DFT results

r2SCAN+rVV10 predicts that the etch step (*Si)SiCl3 + Cl(g) → *Si• + SiCl4(g) (Cl• breaking the last Si-Si back bond; once the site has reacted with 2 Cl2; Ge in place of one of the site's Si neighbours) on Cl-terminated Si(100)-(2×1), one Cl per dimer atom (cell area 1.18 nm²) (remark: includes the strain of a crowded layer) has a Si-Cl distance at the transition state (a bond that the reaction forms) of 2.93 Å, a Si-Si distance at the transition state (a bond that the reaction breaks) of 2.63 Å and a lower bound on the transition state's imaginary frequency of 262 cm-1. r2SCAN+rVV10 predicts that the etch step (*Si)SiCl3 + HCl(g) → *SiH + SiCl4(g) (HCl breaking the last Si-Si back bond; once the site has reacted with 2 HCl) on Si0.5Ge0.5(100)-(2×1), with one Cl on each dimer atom (1.22 nm² cell) (remark: includes the strain of a crowded layer; one random arrangement of the alloy) has a Si-Cl distance at the transition state (a bond that the reaction forms) of 2.89 Å, a Si-H distance at the transition state (a bond that the reaction forms) of 2.02 Å, a Cl-H distance at the transition state (a bond that the reaction breaks) of 1.63 Å, a Si-Si distance at the transition state (a bond that the reaction breaks) of 3.01 Å and a lower bound on the transition state's imaginary frequency of 809 cm-1. r2SCAN+rVV10 gives the etch step (*O)SiF3 + HCl(g) → *OH + SiClF3(g) (HCl breaking the last Si-O back bond; once the site has reacted with 1 HF) on α-quartz SiO2(0001) with 9.7 geminal silanols per nm² (1.44 nm² cell) a Si-Cl distance at the transition state (a bond that the reaction forms) of 2.51 Å, a O-H distance at the transition state (a bond that the reaction forms) of 1.02 Å, a Cl-H distance at the transition state (a bond that the reaction breaks) of 1.91 Å, a Si-O distance at the transition state (a bond that the reaction breaks) of 1.76 Å and a lower bound on the transition state's imaginary frequency of 148 cm-1.